When a neutral Zn-site vacancy in WRh4Zn3 (space group P4/mmm, no. 123) is calculated with r2SCAN with the RPA's correction, the energy of a vacancy of Zn with the RPA's correction is 1.64 eV.